MoZrHfN3 (space group P3m1), under biaxial strain of +1.2% in the (0001) plane; MACE-MPA-0 (machine-learned potential); volume: 11.6 Å³ per atom
TaSb2VO10 (space group Amm2); DFT-PBEsol; largest Sb–ligand distance in the first coordination shell: 2.004 Å